DFT results

We ran optB88-vdW//rev-vdW-DF2 on the reaction Ru(C6H6)(chd)* → Ru(chd)* + C6H6* on Ru(0001) precovered with 10.1 H per nm² (1.59 nm² cell, chd: 1,3-cyclohexadiene) (remark: the same calculation in rev-vdW-DF2 missed its lab check on clean surfaces' barriers; the search may have missed a lower arrangement of the layer; the path may rise further; only an estimate, as no saddle converged) and found that its activation barrier from the adsorbed reactant is 0.74 eV.
When the reaction CH2CCHC(CH2)OH* → CH2CCHC(CH2)O* + H* on Mo(111) is calculated with optB88-vdW//rev-vdW-DF2 (remark: the same calculation in rev-vdW-DF2 missed its lab check), the activation barrier from the adsorbed reactant is 0.18 eV and the energy of the transition state relative to the gas-phase reactant is -3.60 eV.
When transfer of the cyclic CCHCHCHCH ligand from adsorbed Ir(cyclo[CCHCHCHCH])(C₂H₄)₂ to the Ir(211) surface, giving Ir(C₂H₄)₂* and cyclo[CCHCHCHCH]* is calculated with r2SCAN+rVV10//rev-vdW-DF2 (remark: the same calculation in rev-vdW-DF2 missed its lab check; the barrier may be too low, as DFT didn't follow the whole path), the activation barrier from the adsorbed reactant is 0.68 eV.
When the reaction SiHCl2* → SiCl2* + H* on Rh(111) is calculated with rev-vdW-DF2 (remark: this method missed its lab check; the saddle is mainly another motion than the bond's breaking), the activation barrier from the adsorbed reactant is 0.19 eV.